DFT results

## Ta₂TiC₃ (I4/mmm), neutral vacancy on the carbon sublattice (V_C) (next to 5 Ta and 1 Ti), 30-atom cell, from the pure elements
PBEsol results
defect formation energy: 0.52 eV

## ordered Zr₀.₅Ti₀.₅N (R3̄m), neutral zirconium-on-titanium antisite (Zr_Ti), 28-atom cell, from the pure elements
PET-OMat-S (machine-learned potential) results
defect formation energy: -0.01 eV

## Ru (Fm-3m), neutral Ru interstitial, 27-atom cell, from the pure elements
PET-OMAD-S (machine-learned potential) results
defect formation energy: 8.06 eV

## ordered Si₀.₅Ge₀.₅O₂ (Cmmm), neutral vacancy on the germanium sublattice (V_Ge), 24-atom cell, from the pure elements
PBE results
defect formation energy: 10.33 eV

## calcite-type gallium borate, neutral vacancy on the boron sublattice (V_B), 40-atom cell, from the pure elements
LDA results
remark: doubtful: it includes the strain energy of another functional's geometry
defect formation energy: 11.00 eV

## Mg3ZnO4 (P-6m2), neutral Zn interstitial, 32-atom cell, from the pure elements
LDA results
remark: doubtful: it includes the strain energy of another functional's geometry
defect formation energy: 4.49 eV

## ordered WGe₀.₈Si₁.₂ (P1), neutral vacancy on the germanium sublattice (V_Ge) (site 2 of 4), 30-atom cell, from the pure elements
PBEsol results
defect formation energy: 1.93 eV

## HfSiC2 (P63mc), neutral Si-on-C antisite (next to 1 Hf and 3 Si), under +0.8% of biaxial strain in the (0001) plane (on the ordered crystal's own axes), 32-atom cell, from the pure elements
PBEsol results
defect formation energy: 0.61 eV

## ordered SnS₀.₅Se₀.₅ (R3̄m), neutral vacancy on the tin sublattice (V_Sn), 28-atom cell, from the pure elements
LDA results
remark: doubtful: it includes the strain energy of another functional's geometry
defect formation energy: 1.04 eV

## ordered K₀.₅Na₀.₅I (R3̄m), neutral vacancy on the potassium sublattice (V_K), 28-atom cell, from the pure elements
SevenNet-l3i5+D3(BJ) (machine-learned potential) results
defect formation energy: 2.78 eV

## HfNbS4 (P-3m1), neutral S vacancy (next to 3 Hf), 24-atom cell, from the pure elements
PBE+D3(BJ) results
defect formation energy: 3.98 eV

## IrNiCuAl₃ (P4mm), neutral interstitial oxygen (Oᵢ), 24-atom cell, from the pure elements
PBE results
defect formation energy: -0.44 eV